Calculated properties

anatase TiO2 (I41/amd), Mg on Ti's site next to interstitial H, charge -1, C1 but nearly Cs symmetry, local vibrational mode: the highest of 2, mainly a stretch of O-H | r²SCAN | anharmonic fundamental wavenumber (along this mode alone) 3442 cm-1 | anharmonic first-overtone wavenumber 6701 cm-1 | anharmonic fundamental wavenumber (with D in place of H) 2538 cm-1 | anharmonic H/D wavenumber ratio 1.356 | anharmonic change of the wavenumber (from the harmonic one) -4.9 %
zinc-blende gallium(III) arsenide (F-43m, No. 216), H interstitial defect paired with an As antisite on the Ga site, charge +1, C3v symmetry, local vibrational mode: the highest of 2, mainly a stretch of As-H | r²SCAN | anharmonic fundamental wavenumber (along this mode alone) 2010 cm-1 | anharmonic first-overtone wavenumber 3925 cm-1 | anharmonic fundamental wavenumber (with D in place of H) 1449 cm-1 | anharmonic H/D wavenumber ratio 1.387 | anharmonic change of the wavenumber (from the harmonic one) -4.6 %